Computed values

- C₆H₁₆N₆NiS₂ in P1̄: r²SCAN+SOC valence-band spin splitting 0.00 meV, α (VB spin splitting) 0.00 eV Å, magnitude of the conduction-band spin splitting 0.00 meV, conduction band spin splitting parameter α_c 0.00 eV Å
- K₂NaZn₂H₅C₄O₁₄ in P2₁/c: r²SCAN+SOC valence-band spin splitting 0.00 meV, α (VB spin splitting) 0.00 eV Å, magnitude of the conduction-band spin splitting 0.00 meV, conduction band spin splitting parameter α_c 0.00 eV Å
- Sr₄Nb₂O₉ in Immm: r²SCAN+SOC valence-band spin splitting 0.00 meV, α (VB spin splitting) 0.00 eV Å, magnitude of the conduction-band spin splitting 0.00 meV, conduction band spin splitting parameter α_c 0.00 eV Å
- orthorhombic lead hafnium oxide in Pbam: r²SCAN+SOC valence-band spin splitting 0.00 meV, α (VB spin splitting) 0.00 eV Å, magnitude of the conduction-band spin splitting 0.00 meV, conduction band spin splitting parameter α_c 0.00 eV Å